First-principles data

formula & system & method & remark & result \\
\hline
cubic-derived (Fm-3m) ZrO2 (111) film with 5 layers of metal ions and vacuum on both sides & clean surface, symmetry-constrained & r2SCAN+rVV10 & not checked against measurements; keeps its phase only while its symmetry is held & spacing between cation layers 1 and 2 (counted from the surface, mean of both faces) 2.884 Å; spacing between cation layers 2 and 3 (counted from the surface, mean of both faces) 2.938 Å \\
a free-standing (100) film of 6 cation layers cut from monoclinic (P21/c) HfO2 & with 1 × (O added as a peroxide) on each face per 27 Å² cell & r2SCAN+rVV10 & not checked against measurements & spacing between cation layers 1 and 2 (counted from the face with the higher vacuum level) 2.200 Å; spacing between cation layers 2 and 3 (counted from the face with the higher vacuum level) 2.782 Å; spacing between cation layers 3 and 4 (counted from the face with the higher vacuum level) 2.234 Å; spacing between cation layers 4 and 5 (counted from the face with the higher vacuum level) 2.785 Å; spacing between cation layers 5 and 6 (counted from the face with the higher vacuum level) 2.205 Å \\
vacuum-separated Hf0.5Zr0.5O2 (001) slab containing 6 cation planes and constructed from the non-centrosymmetric orthorhombic structure (space group Pca2_1) & polar axis c, Hf and Zr in alternate planes, with 1 × (3 O replaced by 2 N) on each face per 26 Å² cell, faces named by its polarization as cut & r2SCAN+rVV10 & not checked against measurements; the film left that phase as it relaxed, and what it became depends on the search & spacing between cation layers 1 and 2 (counted from the polarization's positive face) 2.272 Å; spacing between cation layers 2 and 3 (counted from the polarization's positive face) 2.812 Å; spacing between cation layers 3 and 4 (counted from the polarization's positive face) 2.319 Å; spacing between cation layers 4 and 5 (counted from the polarization's positive face) 2.809 Å; spacing between cation layers 5 and 6 (counted from the polarization's positive face) 2.244 Å \\